Simulation summary

Compound & System & Method & Shortest bond from adsorbate Hf to surface Ir [Å] & Shortest bond from adsorbate N to surface Ir [Å] & Largest change in Hf-N bond length on adsorption [Å] & Largest change in C-N bond length on adsorption [Å] \\
\hline
Hf(NMe2)4 adsorbed on bare Ir(111) & coverage 0.98 per nm², intact & r2SCAN+rVV10 & 2.85 & 2.12 & 0.310 & 0.022 \\